Simulation summary

Formula; Symmetry; Functional; Result
RuSi64; P-43m; r²SCAN; "D_calc 2.44 g/cm³; formation energy with respect to competing phases 50 meV atom⁻¹; cohesive energy per atom 4.67 eV atom⁻¹"
La3ZnO6; Cmc21; r²SCAN; "D_calc 6.02 g/cm³; formation energy with respect to competing phases 89 meV atom⁻¹; cohesive energy per atom 6.05 eV atom⁻¹; total density of states (TDOS) at EF 0.25 per eV per atom"